| formula | space group | functional | energy of formation [eV per atom] |
|---|---|---|---|
| SrCaGeO4 | Cmcm | r2SCAN | -2.71 |
| Ti2CuAl3 | P63/mmc, #194 | PBEsol | -0.39 |